HgZnS2 (space group P3m1) was studied in PBEsol, where its calculated E_gap equals 0.3 eV.

ThHg2 (space group P63/mmc) (-3.6% biaxial strain in the (10-10) plane, other dimensions held) was studied in PBEsol, where its calculated E_gap equals 0.0 eV.

cubic indium nitride (biaxial ε∥ = -3%, (001) plane) was studied in HSEsol, where its calculated E_gap equals 0.5 eV. Experimentally, unstrained InN (zincblende, F-43m) has a band gap of 0.61 eV (direct).

SrBF4I (space group F-43m) was studied in HSE06, where its calculated E_gap equals 5.7 eV.

1T-vanadium(II) chloride (space group P-3m1) was studied in HSEsol (remark: not the ground state), where its calculated E_gap equals 3.7 eV.

Pt3NiGeSi3 (space group Pm) (P = 12 GPa) was studied in PBE, where its calculated E_gap equals 0.0 eV.

Within HSE06, Ga3PO7 (space group R3m) is found to have a calculated E_gap of 5.4 eV.

Within r²SCAN+rVV10, Sb2Se2Te (space group R-3m) (biaxial ε∥ = -1%, (0001) plane) is found to have a calculated E_gap of 0.3 eV.